First-principles data

[HSE06 hybrid DFT] AuCaCuLa [F-43m] (remark: doubtful: it includes the strain energy of another functional's geometry): ΔEf = -0.5 eV atom⁻¹
[GGA-PBEsol] Mo3N4Ti [P2/m]: ΔEf = -0.9 eV atom⁻¹
[GGA-PBEsol] Sc10MnRu [P-1]: ΔEf = -0.1 eV atom⁻¹
[r²SCAN+D3(BJ)] C10H8N2O2Se [P-1]: ΔEf = -0.1 eV atom⁻¹
[PET-OMAD-S (machine-learned potential)] AlBa4InP2Sn2 [Pm]: ΔEf = -0.7 eV atom⁻¹
[HSE06 hybrid DFT] Ru2V3 [C2/m]: ΔEf = -0.4 eV atom⁻¹
[WC] CaMgTl2Al [I-4m2] (remark: doubtful: it includes the strain energy of another functional's geometry): ΔEf = -0.2 eV atom⁻¹
[PET-OMAD-S (machine-learned potential)] Sc5In4Ge [P4/mmm]: ΔEf = -0.5 eV atom⁻¹
[r2SCAN meta-GGA] ordered HgSe0.5S0.5 [P-4m2] (remark: doubtful): ΔEf = -0.2 eV atom⁻¹
[revTPSS] C3Ti3V [Cmcm] (remark: doubtful: it includes the strain energy of another functional's geometry): ΔEf = -0.8 eV atom⁻¹
[GGA-PBEsol] AlAs2B4Sb3 [R3m]: ΔEf = 0.3 eV atom⁻¹
[GGA-PBEsol] AsCoIrLaP [C222]: ΔEf = -0.9 eV atom⁻¹